Within r2SCAN meta-GGA, a (0001) slab of Zr-Zn-Ga compound Zr₂Zn₃Ga (R-3m) (remark: on the Zr side of (0001), next to Zr) is found to have a r2SCAN activation energy for CH₄ dissociation from the gas phase of 0.824 eV, a r²SCAN barrier height ΔE‡ for dissociating adsorbed CH₄ of 1.08 eV, a CH₄ dissociation TS energy (r2SCAN) of 0.82 eV and a DFT-r2SCAN energy of side-by-side CH₄ dissociation products of -0.01 eV.